DFT results

wurtzite Al0.67Sc0.33N with Zn on 4.17% of the cation sites and O on 4.17% of the anion sites, stress-free, one quasi-random Al30Sc16Zn2N46O2 cell by DFT-LDA (remark: the same calculation in r2SCAN+rVV10 missed its lab check) → piezoelectric coupling coefficient k_t^2 31.1 %
a single Mo adatom on W(110) with Mn in a quarter of its top layer by DFT (PBEsol) (remark: the same calculation in r2SCAN+rVV10 missed its lab check on metal adatoms; the added element's arrangement is assumed) → adsorption energy relative to the free atom (negative = bound) -6.570 eV
Fe on In's site with added H near the interface of amorphous Al2O3 on bixbyite In2O3(001), 3.7 Å into the bixbyite In2O3 from interface 1 by DFT (r2SCAN) (remark: one site in one model; shallow levels aren't counted) → q (stable for all E_F in the bixbyite In₂O₃ gap) 1 e
threefold-coordinated Si atom bonded to two Ge and one O close to the interface between a HfO₂/SiO₂ bilayer and Si₀.₇₅Ge₀.₂₅(001) epitaxially strained to Si, 0.4 Å into the Si0.75Ge0.25 from interface 4, the lower (001) face of Si0.75Ge0.25 against SiO2, total charge 0, reaction: Si-H + NH3 → Si-NH2 + H2 by RPBE (remark: one path at one site in one model; the products have a lower arrangement; not checked against measurements) → activation energy for the reverse reaction, E_a,r 1.25 eV, reaction energy ΔE_r (E_FS − E_IS) 1.30 eV
otherwise H-covered Si(110), band of the Si-Cl stretch of Cl bonded to Si (mixed with the motion of the slab's own bonds; one mode per cell) at the reacting site after the step SiHCl3(g) → SiHCl2* + Cl* (at two bonded surface atoms (bare Si and bare Si)), 1.3 nm² cell by DFT (PBEsol) (remark: the product may have lower forms) → harm. freq. 506 cm-1
aqueous cleavage of the Si-O bond of SiF3-OAs(OH)2 (a cluster model of arsenic-doped oxide) by water (helped by H3PO4), 3 further explicit waters, etchant at 1 mol/L, associative path by PBE0-D3(BJ)/SMD//B3LYP-D4 (remark: this method missed its lab check; in ωB97M-V/SMD it lies below a neighboring minimum, so is no barrier from that side) → fourth transition-state free energy with respect to infinitely separated reactants (silicon–oxygen bond cleavage, 25 °C) 27.0 kJ/mol
post-reaction complex of the ligand exchange Al(CH₃)₂Cl + SiCl₄ → Al(CH₃)Cl₂ + SiCl₃CH₃ in the gas phase, singlet by ωB97X-D3(BJ) → Si–C separation for the bond created by the reaction 1.83 angstrom, Mayer bond order of the Si–C bond formed in the reaction 1.21
rhombohedral YOF (R-3m), interstitial Cu by r2SCAN with HSE06 band edges (remark: a lower state may be missing; less sure for a partly filled d or f shell; an unsure finite-size correction; the carriers may be the host's own; a charge may not be stable; the host's gap may be too narrow) → (3+/2+) CTL above the VBM 0.58 eV, (3+/2+) CTL below the CBM 6.06 eV
gas-phase dissociative electron attachment e⁻ + Ga(EtCp)Me → Ga(EtCp) + CH3⁻ by PBE0-D3(BJ)//ωB97X-D3(BJ) (remark: not checked against measurements) → reaction threshold energy from thermochemistry at 0 K 0.43 eV
tetragonal HfO₂, substitutional Si impurity at the Hf site by DFT (r2SCAN) (remark: this charge state isn't settled) → nearest-neighbour distance d_NN of Si (neighbour: O), charge +4 1.69 angstrom, off-center displacement of Si (charge state +4) 0.11 angstrom, nearest-neighbour distance d_NN of Si (neighbour: O), charge 0 1.68 angstrom, off-center displacement of Si (charge state 0) 0.00 angstrom, nearest-neighbour distance d_NN of Si (neighbour: O), charge -2 1.66 angstrom, off-center displacement of Si (charge state -2) 0.11 angstrom
Na atom inserted into amorphous Zr₂Al₂O₇, Fermi level at mid-gap by DD-PBE0 on r2SCAN geometries (remark: not checked against measurements; a learned potential made the glass) → equilibrium charge state 1 e
wurtzite AlN with Er on 25% of the cation sites, stress-free, one quasi-random Al36Er12N48 cell, uniform polarization reversal through the layered hexagonal structure by DFT (r2SCAN) (remark: not checked against measurements) → polarization switching barrier 234.7 meV per formula unit, energy difference between the reversed and initial states at fixed dopant positions 9.6 meV per formula unit, P_s along c (ΔP/2) 113.7 μC/cm2
amorphous silicon oxycarbide with 9% C and no H (modelled as Si42C10O64), reaction Si-C + HF → Si-F + H-C of one molecule with one Si-C bond, at one 1.89 Å bond picked as typical, with the attacked Si bonded to 2 O and 2 C, and the leaving C to 4 Si at angles of 82°, 112° and 120° to the bond, with the molecule beside it, before it reacts by r2SCAN+rVV10 (remark: the glass is a bond-switching model) → net charge on the attacked Si by Bader partitioning 3.04 e, leaving C Bader charge -2.74 e, Bader charge q of the F from the incoming molecule -0.79 e, atoms-in-molecules (AIM) net charge of the transferred hydrogen 0.76 e
amorphous Ta₂O₅ with 4.7 OH/nm², reaction O-Hf(C5H5)(NMe2)2* + H2O → O-Hf(C5H5)(NMe2)(OH)* + HNMe2 (co-reactant's ligand exchange; following O-H* + HfCp(NMe2)3 → O-Hf(C5H5)(NMe2)2* + HNMe2; the grafted Hf is bonded to one O of the surface), 1.27 nm² cell by HSE06-D3(BJ)//r2SCAN+rVV10 (remark: not checked against measurements; one patch of a glass that a learned potential made; other bonds change too) → overall reaction energy, from separated reactants to separated products 0.17 eV, energy of the adsorbed products relative to the separated reactants, before desorption -1.07 eV, desorption energy of the gaseous product 1.24 eV
H-transfer step from adsorbed CHCHCCH to the Ru(101̄5) surface, CHCHCCH* → CHCHCC* + H* by RPBE//rev-vdW-DF2 → reaction barrier measured from the adsorbed reactant 0.43 eV
wurtzite GaN(0001) sandwiched between short-circuited Mo-terminated MoN(0001) electrodes, 8 cation planes thick, NiAs-type MoN strained to fit the film, single domain, planes counted from the interface that the polarization points away from by r2SCAN+rVV10 (remark: not checked against measurements; an interface reacted) → average Bader charge of the cations in cation plane 7 1.28 e, average Bader charge of the cations in cation plane 8 0.63 e
the gas-phase reaction Y(dmp)3 → Y(dmp)2 + dmp, dmp: 3-dimethylaminopropyl by PBE0-D3(BJ) → d_reactant(Y-C), leaving ligand 2.439 angstrom, d_reactant(Y-N), leaving ligand 2.708 angstrom, total Wiberg-Mayer bond index to the leaving ligand 0.84, Σq_Bader over the atoms of the leaving ligand, reactant state -0.70 e, bond snapping energy (electronic, unrelaxed fragments) 392 kJ/mol
LaAlO₃ in non-crystalline form, reaction La-O + NH3 → La-NH2 + H-O of one molecule with one La-O bond, at one 2.59 Å bond picked as typical, with the attacked La bonded to 7 O, and the leaving O to 1 Al and 3 La at angles of 92°, 99° and 102° to the bond by r2SCAN+rVV10 (remark: this method missed its lab check on reaction energies; a learned potential made the glass; other bonds change too; the search is unsure in glasses with a metal) → Gibbs energy of reaction Δ_rG (25 °C, all partial pressures 1 bar) 1.84 eV, Gibbs energy of reaction Δ_rG (400 °C, all partial pressures 1 bar) 2.47 eV, Gibbs energy of reaction Δ_rG (900 °C, all partial pressures 1 bar) 3.28 eV
the gas-phase dissociative ionization e⁻ + BCl2(NHMe) → BCl2⁺ + NHMe + 2 e⁻ by ωB97M-V//ωB97X-D3(BJ) (remark: not checked against measurements) → reaction threshold energy from thermochemistry at 0 K 12.88 eV
wurtzite GaN doped with 4.17% B on the cation sites, stress-free, one quasi-random Ga46B2N48 cell, single domain by DFT-LDA (remark: the same calculation in r2SCAN+rVV10 missed its lab check) → piezoelectric modulus d33 2.5 pm/V, piezoelectric modulus d31 -1.4 pm/V, piezoelectric modulus d15 -3.0 pm/V, film piezoelectric modulus d33,f under substrate clamping, along c 1.85 pm/V
gas-phase reaction GeCl3(StBu) → GeCl3(SH) + Me2C=CH2 by transition-state theory on PBE0-D3(BJ) (remark: not checked against measurements) → log10 of the HPL rate constant k∞ in s⁻¹ at 200 °C -4.8, log10 of the HPL rate constant k∞ in s⁻¹ at 300 °C -1.5, log10 of the HPL rate constant k∞ in s⁻¹ at 400 °C 0.9
N4 Si3, recoiling Si atom, β-Si3N4 structure, bonded to 4 N, 182-atom cell at 0 K, kicked about 3° off the line of one of its bonds, away from that neighbour, 68° from pointing at a bonded neighbour, 87° from the c axis, on a line that passes 1.4 Å from the N atom 4.8 Å ahead, one trajectory after a recoil of 39.1 eV by r2SCAN molecular dynamics → number of N lattice sites left unoccupied 0.00, number of Si lattice sites left unoccupied 1, total number of atoms left in interstitial, off-lattice or antisite positions 3, like-atom replacement count 0.00, final PKA distance d_final from its starting site 5.8 angstrom
InGaZnO₄ in non-crystalline form, reaction Ga-O + HF → Ga-F + H-O of one molecule with one Ga-O bond, mean over 3 typical bonds by PBE0-D3(BJ) on r2SCAN+rVV10 geometries (remark: the same calculation in r2SCAN+rVV10 missed its lab check on reaction energies; a learned potential made the glass; the search is unsure in glasses with a metal; many such bonds gave no path; at some sites the attacked bond doesn't fully break; at some sites it includes a lasting rearrangement of the glass) → product-state energy with the free molecule plus empty glass as the zero of energy (negative = more stable) -0.21 eV
amorphous SiO₂ with 4.1 OH/nm², reaction C6H15OSi* + H* → C6H16OSi at a full inhibitor layer of butyl(dimethylamino)dimethylsilane (bound by SiMe2(nBu)(NMe2) + H* → SiC6H15* + C2H7N; 2.1 per nm²), 1.45 nm² cell by optB88-vdW//r2SCAN+rVV10 (remark: r2SCAN+rVV10 missed its lab check on layers' densities and losses; a higher saddle may lie on the way; an unconfirmed saddle; one patch of a glass that a learned potential made; the saddle covers only part of the step; the slab has a lower form) → activation energy (E_act) 1.91 eV